Computed values

Formula	Case	Functional	Electron work function [eV]
AlW2	(11-20) slab, around 13 Å thick, {110} surface in the parent cubic setting	DFT-PBEsol	4.94